First-principles data

| formula | symmetry | system | functional | remark | result |
|---|---|---|---|---|---|
| hexafluorobutadiene adsorbed on amorphous HfO2 with 6.7 F per nm² | - | coverage 0.84 per nm², intact | r2SCAN+rVV10 | one small patch, and a learned potential made the glass; the surface is metastable, as it has a lower form | surface deformation energy 0.15 eV; deformation energy of the adsorbate 0.14 eV; adsorbate-surface interaction energy relative to the deformed fragments -1.25 eV; nonlocal dispersion contribution to the adsorption energy -0.42 eV |
| otherwise H-covered Si(001)-2×1 | - | band of the O-H stretch of OH bonded to Si (one mode per cell) at the reacting site after the step H2O(g) → OH* + H* (at the two atoms of one dimer (bare Si and bare Ge)), 2.4 nm² cell | PBEsol | the product may have lower forms | average bond length for the stretching mode 0.972 Å |
| the reaction Ru(cymene)(tmm)* → Ru(tmm)* + cymene* on Ru(0001) precovered with 7.5 O per nm² | - | 1.59 nm² cell, cymene: p-cymene, tmm: trimethylenemethane | harmonic transition-state theory on optB88-vdW//rev-vdW-DF2 | the same calculation in rev-vdW-DF2 missed its lab check on clean surfaces' barriers; the path may rise further; any barrier to entering the layer is left out; only an estimate, as no saddle converged; may be too fast, as any rise to the separated fragments isn't counted | log10 γ (reaction probability per gas-phase collision with the surface, no blocking by the layer, 300 °C) -4.4 |
| α-cristobalite SiO2(101) surface with 4.9 single silanol groups per nm² | - | band of the Si-O stretch of OH bonded to Si (mixed with the motion of the slab's own bonds; 2 modes per cell) at the reacting site before the step O-HfI3* + H → O-HfI2* + HI (earlier: HfI4 binds at O-H and loses I as HI), simulation cell of 1.6 nm² | r2SCAN+rVV10 | - | average bond length for the stretching mode 1.626 Å; Cartesian interatomic force constant along the bond 26.3 eV/Å²; fraction of the band's vibrational character from the assigned motion 71 % |
| ZrHfO4 | Pc, monoclinic | nitrogen–nitrogen complex (N_O–N_O), polar orthorhombic phase, Hf and Zr in alternate (001) planes, charge +3, at a 3-fold site of O and a 4-fold site of O, C1 symmetry, local vibrational mode: the only one, mainly a stretch of N-N | RPBE at r2SCAN's lattice | its lab check passed, but had no case like this | harmonic wavenumber ν̃ 1848 cm-1 |
| corundum (Al2O3) | - | calcium–zirconium complex (Ca_Al–Zr_Al), charge -1, spin 1/2, about C3 symmetry, nucleus: O with 4 Al at 1.86 to 1.98 Å, 3.42 Å from the atom with the most spin, mean of 3 alike | HSE06 | - | isotropic hyperfine parameter a for ¹⁷O -4.40 MHz; ¹⁷O dipolar hyperfine coupling T (A∥ = a_iso + 2T) -0.70 MHz; ¹⁷O C_Q 2.25 MHz; asymmetry parameter of the electric-field-gradient (EFG) tensor 0.41; local spin population from Voronoi analysis 0.011 electrons; local p-channel spin population (PAW-sphere projection) 0.002 electrons |